DFT results

an independent-particle absorption spectrum (r2SCAN, shifted to HSE06's gap) run on orthorhombic Ga8SiO14 in Pmc2_1, #26 finished: calculated height of the onset of absorption above the band gap = 0.45 eV, birefringence at 589 nm = 0.025, refractive index at 589 nm = 1.75
an independent-particle absorption spectrum (r2SCAN, shifted to HSE06's gap) run on Cd2TeS in P3m1 finished: calculated height of the onset of absorption above the band gap = 0.12 eV, birefringence at 589 nm = 0.171, refractive index at 589 nm = 2.66
an independent-particle absorption spectrum (r2SCAN, shifted to HSE06's gap) run on triclinic barium hexatitanate in P-1, #2, gap: HSE06, wavelength: 589, thickness: 500 finished: calculated height of the onset of absorption above the band gap = 0.12 eV, refractive index at 589 nm = 2.34, birefringence at 589 nm = 0.061
r2SCAN+U run on orthorhombic Bi2Fe4O9 in Pbam, #55, gap: own, wavelength: 413, thickness: 200 finished: calculated height of the onset of absorption above the band gap = 0.14 eV, calculated Kane energy of the transition across the least direct gap = 0.02 eV, refractive index at 413 nm = 2.93, birefringence at 413 nm = 0.034
an independent-particle absorption spectrum (r2SCAN, shifted to HSE06's gap) run on triclinic Sr3Ga4O9 in P-1, #2, gap: HSE06, wavelength: 589, thickness: 500 finished: calculated height of the onset of absorption above the band gap = 0.17 eV, refractive index at 589 nm = 1.75, birefringence at 589 nm = 0.016
an independent-particle absorption spectrum (r2SCAN+rVV10, shifted to G0W0's gap) run on tetragonal ordered Mg0.75Zn0.25Te in I-42m, #121 finished: calculated height of the onset of absorption above the band gap = 0.02 eV, birefringence at 589 nm = 0.000, refractive index at 589 nm = 2.39
an independent-particle absorption spectrum (r2SCAN, shifted to HSE06's gap) run on trigonal ordered Mg0.125Zn0.875O in P3m1, #156, gap: HSE06, wavelength: 532, thickness: 500 finished: calculated height of the onset of absorption above the band gap = 0.01 eV, refractive index at 532 nm = 2.00, birefringence at 532 nm = 0.003
r2SCAN+U run on orthorhombic SrCu2O3 in Cmmm, #65 finished: calculated height of the onset of absorption above the band gap = 0.44 eV, birefringence at 589 nm = 4.021, refractive index at 589 nm = 4.11
r2SCAN+U run on monoclinic Zn3CoFe8O16 in Cm, #8, gap: own, wavelength: 589, thickness: 50 finished: calculated height of the onset of absorption above the band gap = 0.61 eV, calculated Kane energy of the transition across the least direct gap = 0.00 eV, refractive index at 589 nm = 2.57, birefringence at 589 nm = 0.076
r2SCAN+U run on orthorhombic TbCrGeO5 in Pbam, #55, gap: own, wavelength: 589, thickness: 500 (remark: 4f levels left out) finished: calculated height of the onset of absorption above the band gap = 0.27 eV, calculated Kane energy of the transition across the least direct gap = 0.00 eV, refractive index at 589 nm = 2.14, birefringence at 589 nm = 0.082
an independent-particle absorption spectrum (r2SCAN+rVV10, shifted to HSE06's gap) run on tetragonal ZnBeTe2 in P-4m2, #115 finished: calculated height of the onset of absorption above the band gap = 0.54 eV, birefringence at 589 nm = 0.017, refractive index at 589 nm = 2.88
an independent-particle absorption spectrum (r2SCAN, shifted to HSE06's gap) run on trirutile zinc antimonate finished: calculated height of the onset of absorption above the band gap = 0.79 eV, birefringence at 589 nm = 0.075, refractive index at 589 nm = 2.01
an independent-particle absorption spectrum (r2SCAN, shifted to HSE06's gap) run on normal spinel magnesium aluminate, gap: HSE06, wavelength: 589, thickness: 500 finished: calculated height of the onset of absorption above the band gap = 0.01 eV, refractive index at 589 nm = 1.68, birefringence at 589 nm = 0.000 [measured: refractive index = 1.718 (spinel, at 589 nm)]
an independent-particle absorption spectrum (r2SCAN, shifted to G0W0's gap) run on orthorhombic Sr2TmTaO6 in Imm2, #44, gap: G0W0, wavelength: 193, thickness: 500 (remark: 4f levels left out) finished: calculated height of the onset of absorption above the band gap = 0.37 eV, refractive index at 193 nm = 2.56, birefringence at 193 nm = 0.017
r2SCAN+U+rVV10 run on monoclinic RbMo3Cl7 in C2/c, #15 finished: calculated height of the onset of absorption above the band gap = 0.00 eV
an independent-particle absorption spectrum (r2SCAN, shifted to HSE06's gap) run on monoclinic potassium lanthanum tungstate in C2/m, #12 finished: calculated height of the onset of absorption above the band gap = 0.09 eV, birefringence at 589 nm = 0.031, refractive index at 589 nm = 2.05
DFT (r2SCAN) run on tetragonal Ga2SiTe in I-42d, #122, gap: own, wavelength: 589, thickness: 500 finished: calculated height of the onset of absorption above the band gap = 0.41 eV, calculated Kane energy of the transition across the least direct gap = 0.00 eV, refractive index at 589 nm = 4.12, birefringence at 589 nm = 0.011
DFT (r2SCAN) run on monoclinic Ag2HgSiSeS3 in Cm, #8, gap: own, wavelength: 589, thickness: 500 finished: calculated height of the onset of absorption above the band gap = 0.27 eV, calculated Kane energy of the transition across the least direct gap = 1.02 eV, refractive index at 589 nm = 2.86, birefringence at 589 nm = 0.149
an independent-particle absorption spectrum (r2SCAN, shifted to G0W0's gap) run on orthorhombic Si2BP in P222_1, #17 finished: calculated height of the onset of absorption above the band gap = 0.53 eV, birefringence at 589 nm = 0.083, refractive index at 589 nm = 3.48
an independent-particle absorption spectrum (r2SCAN, shifted to HSE06's gap) run on orthorhombic TiSnO4 in Cmmm, #65 finished: calculated height of the onset of absorption above the band gap = 0.70 eV, birefringence at 589 nm = 0.209, refractive index at 589 nm = 2.23
an independent-particle absorption spectrum (r2SCAN+rVV10, shifted to HSE06's gap) run on monoclinic CsTeSe3 in P2_1/c, #14 finished: calculated height of the onset of absorption above the band gap = 0.40 eV, birefringence at 589 nm = 1.074, refractive index at 589 nm = 3.71
an independent-particle absorption spectrum (r2SCAN, shifted to G0W0's gap) run on Li3YS3 in R-3, gap: G0W0, wavelength: 193, thickness: 500 finished: calculated height of the onset of absorption above the band gap = 0.34 eV, refractive index at 193 nm = 2.09, birefringence at 193 nm = 0.346
an independent-particle absorption spectrum (r2SCAN, shifted to HSE06's gap) run on tetragonal ordered CdTe0.2S0.8 in I-4m2, #119 finished: calculated height of the onset of absorption above the band gap = 0.12 eV, birefringence at 589 nm = 0.147, refractive index at 589 nm = 2.58
an independent-particle absorption spectrum (r2SCAN, shifted to HSE06's gap) run on orthorhombic Al2SnO4 in Ama2, #40, gap: HSE06, wavelength: 589, thickness: 500 finished: calculated height of the onset of absorption above the band gap = 0.05 eV, refractive index at 589 nm = 1.89, birefringence at 589 nm = 0.103
an independent-particle absorption spectrum (r2SCAN, shifted to HSE06's gap) run on tetragonal Ag3SbO4 in P4_122, #91, gap: HSE06, wavelength: 589, thickness: 500 finished: calculated height of the onset of absorption above the band gap = 0.48 eV, refractive index at 589 nm = 2.55, birefringence at 589 nm = 0.042
an independent-particle absorption spectrum (r2SCAN, shifted to HSE06's gap) run on orthorhombic BaBiO(BO3) in Pnma, #62 finished: calculated height of the onset of absorption above the band gap = 0.29 eV, birefringence at 589 nm = 0.113, refractive index at 589 nm = 1.97
an independent-particle absorption spectrum (r2SCAN, shifted to HSE06's gap) run on tetragonal CuIn2PS2 in I-4m2, #119 finished: calculated height of the onset of absorption above the band gap = 0.02 eV, birefringence at 589 nm = 0.000, refractive index at 589 nm = 3.08
an independent-particle absorption spectrum (r2SCAN, shifted to HSE06's gap) run on orthorhombic ScSbTe in Pnma, #62, gap: HSE06, wavelength: 589, thickness: 500 finished: calculated height of the onset of absorption above the band gap = 0.57 eV, refractive index at 589 nm = 4.91, birefringence at 589 nm = 0.453
an independent-particle absorption spectrum (r2SCAN, shifted to HSE06's gap) run on monoclinic Bi2W3O12 in P2_1/c, #14, gap: HSE06, wavelength: 589, thickness: 500 finished: calculated height of the onset of absorption above the band gap = 0.06 eV, refractive index at 589 nm = 2.24, birefringence at 589 nm = 0.076
an independent-particle absorption spectrum (r2SCAN, shifted to G0W0's gap) run on trigonal ordered Mg0.8Cd0.2Te in P3m1, #156 finished: calculated height of the onset of absorption above the band gap = 0.00 eV, birefringence at 589 nm = 0.011, refractive index at 589 nm = 2.37
DFT (r2SCAN) run on Pb3SnTe4 in P4/mmm, gap: own, wavelength: 589, thickness: 500 finished: calculated height of the onset of absorption above the band gap = 0.25 eV, calculated Kane energy of the transition across the least direct gap = 1.22 eV, refractive index at 589 nm = 6.95, birefringence at 589 nm = 0.515
an independent-particle absorption spectrum (r2SCAN+U, shifted to HSE06's gap) run on triclinic Fe9O10 in P-1, #2, gap: HSE06, wavelength: 589, thickness: 500 finished: calculated height of the onset of absorption above the band gap = 0.11 eV, refractive index at 589 nm = 2.25, birefringence at 589 nm = 0.622